At the DFT (r2SCAN) level, an O atom (bonded to 2 In and 1 Ga; 2.13 Å from the defect) at interstitial H (charge +1; as a hydroxyl; nearest metals In at 2.6 Å, In at 2.6 Å, In at 2.7 Å, Ga at 2.8 Å and Ga at 2.8 Å) in low-density amorphous InGaZnO4 (5.53 g/cm³) (remark: such values missed their lab check; a learned potential made the glass; includes a lasting rearrangement of the glass) shows a ¹⁷O quadrupolar coupling constant C_Q of 5.48 MHz and a η (EFG) of 0.09.